1. fluorite-type PtAl2 (Fm-3m): MACE-MPA-0 (machine-learned potential) incompressibility 117 GPa
2. tetragonal La-Mn-Zn-Sn compound La2Mn3ZnSn4 (P-4m2), lattice parameters set to La2Mn3ZnGe4 values: BEEF-vdW density of electronic states g(E) within roughly 0.2 eV on either side of the Fermi level 0.663 states/eV per atom, near-EF spin polarization -30.86 %, max. atomic spin moment ms 2.888 μB
3. monoclinic Ag2MgSnSTe3 (Cc): PET-OMAD-S (machine-learned potential) lowest optical phonon frequency at Γ (imaginary shown as negative) 19.01 cm^-1
4. BaScP2O8 (P-3m1): MACE-MPA-0 (machine-learned potential) formation energy per atom -2.85 eV/atom
5. rhombohedral Na2ZrSeO6 (R-3): r2SCAN V/N 11.0 Å³ per atom
6. GaAlS2 (P-6m2): SCAN+rVV10 V/N 21.6 Å³ per atom
7. tetragonal LaAsO4 (I41/amd): EV93 CBM effective mass 0.83 mₑ
8. tetragonal potassium sodium selenide KNaSe (P4/nmm): HLE17 CBM effective mass 0.33 mₑ
9. cubic niobium chromium carbide NbCr3C4 (Pm-3m), -3% (001) biaxial strain: r2SCAN density of electronic states g(E) within roughly 0.2 eV on either side of the Fermi level 0.529 states/eV per atom, near-EF spin polarization 72.69 %, max. atomic spin moment ms 2.038 μB
10. Cd2InTaO6 (R3): PBEsol CBM effective mass 0.29 mₑ
11. LiMnIrO6 (P-31c): HSE06 (remark: doubtful) max. atomic spin moment ms 2.852 μB
12. YLuH2O2S2 (Pm): PBEsol directional harmonic mean hole mass ⟨1/mh*⟩⁻¹ 0.953 mₑ